[DFT-PBE] CsSrBr3 (P1), at 1 GPa (remark: doubtful): orientationally averaged effective hole mass (harmonic average) = 1.645 m_e
[PBE+D3(BJ)] Mo4 S3 Se4 Te1 (Cm, No. 8), +0.8% uniaxial strain along [010]: orientationally averaged effective hole mass (harmonic average) = 0.957 m_e, total energy per atom referenced to zero strain = 0.627 meV per atom, uniaxial stress (tension positive) = 1.408 GPa
[DFT-PBE] orthorhombic lanthanum indate: orientationally averaged effective hole mass (harmonic average) = 1.127 m_e
[DFT-PBE] O8 Sc1 Ta2 Y1 (P2, No. 3), +1.6% uniaxial strain along [010] (remark: doubtful): orientationally averaged effective hole mass (harmonic average) = 3.040 m_e
[PBEsol+D3(BJ)] Ga1 In1 Se2 (P-6m2, No. 187), +1.6% biaxial strain in the (0001) plane, other dimensions held: orientationally averaged effective hole mass (harmonic average) = 0.134 m_e
[DFT-PBEsol] 10H-ZnS (P63mc), -1% uniaxial strain along [1-100]: orientationally averaged effective hole mass (harmonic average) = 0.400 m_e, total energy per atom referenced to zero strain = 0.672 meV per atom, uniaxial stress (tension positive) = -0.932 GPa [measured: unstrained ZnS (phase not stated): hole mass = 0.58 m_e]
[DFT-PBE] S3 Se2 Zn5 (R3m, No. 160), at 1 GPa: orientationally averaged effective hole mass (harmonic average) = 0.346 m_e
[DFT-PBE] B1 O4 Sb1 (I41/amd, No. 141): orientationally averaged effective hole mass (harmonic average) = 1.753 m_e
[revPBE] Au1 O2 Sc1 (P63/mmc, No. 194): orientationally averaged effective hole mass (harmonic average) = 0.806 m_e
[DFT-PBE] cadmium gallate (CdGa2O4) (R3m, No. 160), +4.5% shear strain between [1-100] and [0001] (remark: doubtful): orientationally averaged effective hole mass (harmonic average) = 2.168 m_e
[DFT-r2SCAN] As5 In6 P1 (Pm, No. 6) (remark: doubtful: the gap is so narrow that the bands may be inverted): orientationally averaged effective hole mass (harmonic average) = 0.045 m_e
[DFT-PBEsol] Br1 Cl4 Li5 (I4/mmm, No. 139): orientationally averaged effective hole mass (harmonic average) = 0.953 m_e, G_VRH = 22.20 GPa, E_Hill = 54.45 GPa, elastic stiffness constant C11 = 63.87 GPa, elastic stiffness constant C12 = 15.72 GPa
[rev-vdW-DF2] Al1 As6 B5 (Pm, No. 6): orientationally averaged effective hole mass (harmonic average) = 0.275 m_e
[TPSS] O10 Sb1 Ta3 (Pm, No. 6) (remark: doubtful): orientationally averaged effective hole mass (harmonic average) = 4.772 m_e
[DFT-PBE] Hf1 O6 Sr2 Ti1 (P4/mmm, No. 123), at 4 GPa (remark: doubtful): orientationally averaged effective hole mass (harmonic average) = 1.200 m_e
[LDA (VWN)] Hg1 Li6 O4 (P42/nmc, No. 137): orientationally averaged effective hole mass (harmonic average) = 2.037 m_e